At the r²SCAN+rVV10 level, sodium indium protactinium bromide (NaInPaBr6) (P-31c, no. 163) shows a separation of the two highest valence bands in the VBM spin channel of 0.00 eV and an E_VBM − E_VBM(opposite spin) of 0.87 eV.

According to r²SCAN+U, Rb4Mn3F10 (I4/mmm) has a separation of the two highest valence bands in the VBM spin channel of 0.00 eV.

At the DFT (r2SCAN) level, lithium thallium palladium fluoride (LiTlPdF6) (P42nm, no. 102) shows a separation of the two highest valence bands in the VBM spin channel of 0.00 eV.

According to r²SCAN+U, lanthanum cobalt iridium oxide (LaCoIrO6) (P312, no. 149) has a separation of the two highest valence bands in the VBM spin channel of 0.00 eV.

According to DFT (r2SCAN), sodium yttrium chromium sulfide (Na3YCr2S6) (C2/m, no. 12) has a separation of the two highest valence bands in the VBM spin channel of 0.00 eV.

At the r²SCAN+rVV10 level, In2VTe4 (P-3m1) shows a separation of the two highest valence bands in the VBM spin channel of 0.00 eV.

According to r²SCAN+U, chromium vanadium oxide (CrV3O9) (C2/c, no. 15) has a separation of the two highest valence bands in the VBM spin channel of 0.04 eV.

At the r²SCAN+U level, titanium molybdenum fluoride (TiMoF6) (C2/m, no. 12) shows a separation of the two highest valence bands in the VBM spin channel of 1.34 eV.